DFT results

rev-vdW-DF2 predicts that the reaction Ru(CH3)Cp(CO)2* → Ru(CH3)(CO)2* + (Cp)* on Ru(0001) precovered with 10.1 O per nm² (slab area 1.59 × 10⁻¹⁴ cm² per cell) (remark: DFT didn't follow the whole path) has a d(Ru–C) at the transition state for the bond being cleaved of 3.30 Å, a magnitude of the imaginary frequency at the transition state in the rigid-slab approximation of 75 1/cm, a net QTAIM charge on the adsorbate in the transition state of 0.71 e and a ΔE_ZPE‡ for the forward reaction of -0.04 eV.